Computed values

PBEsol gives tetragonal TeMoO6 [P4/mmm] (remark: doubtful) a density of states N(E) averaged over approximately EF ± 0.2 eV of 0.119 states/eV per atom.
PBEsol gives trigonal AuIn2P3 [P3m1] a density of states N(E) averaged over approximately EF ± 0.2 eV of 0.494 states/eV per atom, a shear modulus (VRH average) of 13.00 GPa, an isotropic Young's modulus in the Voigt–Reuss–Hill (VRH) scheme of 36.85 GPa, a C11 of 115.8 GPa, a C12 of 65.60 GPa and a C13 of 52.66 GPa.
As measured, Fe3Al (D03, Fm-3m) at ambient pressure has an ordered moment of 1.46 μB (for Fe, 298 K, A site, neutron diffraction). LDA predicts that Fe3Al [Fm-3m] (at 5 GPa) has a density of states N(E) averaged over approximately EF ± 0.2 eV of 0.975 states/eV per atom, a ⟨vF⟩ of 2.170 10⁵ m/s, a spin polarisation near the Fermi level of -16.16 % and a largest atomic spin magnetic moment of 2.259 μB.
TPSS gives rhombohedral Cu5Ir [R-3m] a density of states N(E) averaged over approximately EF ± 0.2 eV of 0.620 states/eV per atom.
PBE gives orthorhombic VTi2TaSi4 [Pmmm] (lattice parameters set to ZrTi2VSi4 values) (remark: doubtful: the average over energy may be far from the value at the Fermi level itself, and can even change the other way) a density of states N(E) averaged over approximately EF ± 0.2 eV of 0.615 states/eV per atom.
WC predicts that hexagonal Ni6MoNb [P-6m2] has a density of states N(E) averaged over approximately EF ± 0.2 eV of 0.705 states/eV per atom.
MS2 gives tetragonal InGaN2 [P4/mmm] (at 3 GPa) (remark: doubtful) a density of states N(E) averaged over approximately EF ± 0.2 eV of 0.077 states/eV per atom.
r2SCAN predicts that TaReS4 [P-6m2] has a density of states N(E) averaged over approximately EF ± 0.2 eV of 0.680 states/eV per atom and a largest atomic spin magnetic moment of 0.003 μB.
PBE predicts that W2NbSi6 [Fmmm] has a density of states N(E) averaged over approximately EF ± 0.2 eV of 0.278 states/eV per atom.
WC gives orthorhombic Ti3ZrSi2Ge2 [Pmm2] a density of states N(E) averaged over approximately EF ± 0.2 eV of 0.510 states/eV per atom.
AM05 gives hexagonal MoTaC2 [P-6m2] a density of states N(E) averaged over approximately EF ± 0.2 eV of 0.430 states/eV per atom and a ⟨vF⟩ of 5.848 10⁵ m/s.
r2SCAN predicts that tetragonal TlAuSe2 [I-4m2] ((001) biaxial strain, ε∥ = +1%, ε⊥ = 0) has a density of states N(E) averaged over approximately EF ± 0.2 eV of 0.755 states/eV per atom, a ⟨vF⟩ of 3.860 10⁵ m/s, an E(ε) − E(0) of 1.175 meV per atom and a direction-averaged in-plane stress σip (positive for tension) of 0.730 GPa.